Simulation summary

| compound | system | theory | remark | energy relative to the polar o-phase (Pca2_1) [meV per formula unit] |
|---|---|---|---|---|
| vacancy-compensated Zn-doped Hf0.5Zr0.5O2 (monoclinic, P21/c) with 6.25% Zn on cation sites and 3.12% vacancies on O sites | cell and ions relaxed to zero stress, single Hf15Zr15Zn2O62 SQS cell | HSE06 on r²SCAN+rVV10 geometries | not checked against measurements | -62.6 |